We ran DFT-r2SCAN on interstitial C in YAl3N4 [Cm] (an ordered alloy) (remark: the spin is unsure; a lower state may be missing) and found that its local magnetic moment on the C atom in charge state +1, within its PAW sphere is 0.12 Bohr magnetons, its local magnetic moment on the C atom in charge state 0, within its PAW sphere is 0.33 Bohr magnetons and its local magnetic moment on the C atom in charge state -1, within its PAW sphere is 0.12 Bohr magnetons.

We ran DFT-r2SCAN on a carbon-for-fluorine substitution (CF) in rutile MgF2 [P42/mnm] (remark: the spin is unsure; this charge state isn't settled) and found that its local magnetic moment on the C atom in charge state +2, within its PAW sphere is 0.48 Bohr magnetons, its local magnetic moment on the C atom in charge state +1, within its PAW sphere is 0.93 Bohr magnetons, its local magnetic moment on the C atom in charge state 0, within its PAW sphere is 1.32 Bohr magnetons, its local magnetic moment on the C atom in charge state -1, within its PAW sphere is 0.79 Bohr magnetons and its local magnetic moment on the C atom in charge state -2, within its PAW sphere is 0.38 Bohr magnetons.

When a carbon-for-titanium substitution (CTi) in tetragonal BaTiO3 is calculated with DFT-r2SCAN (remark: the perfect host is probably unstable at 0 K; this charge state isn't settled), the local magnetic moment on the C atom in charge state +3, within its PAW sphere is 0.00 Bohr magnetons.

When a carbon-for-titanium substitution (CTi) in anatase (TiO2) is calculated with DFT-r2SCAN (remark: this charge state isn't settled), the local magnetic moment on the C atom in charge state +3, within its PAW sphere is 0.00 Bohr magnetons.

We ran DFT-r2SCAN on a carbon-for-yttrium substitution (CY) in Y3Al5O12 garnet and found that its local magnetic moment on the C atom in charge state -2, within its PAW sphere is 0.42 Bohr magnetons.

When a carbon-for-oxygen substitution (CO) in MgAl2O4 spinel is calculated with DFT-r2SCAN (remark: the spin is unsure; this charge state isn't settled), the local magnetic moment on the C atom in charge state +3, within its PAW sphere is 0.41 Bohr magnetons, the local magnetic moment on the C atom in charge state +1, within its PAW sphere is 1.24 Bohr magnetons, the local magnetic moment on the C atom in charge state 0, within its PAW sphere is 0.79 Bohr magnetons and the local magnetic moment on the C atom in charge state -1, within its PAW sphere is 0.39 Bohr magnetons.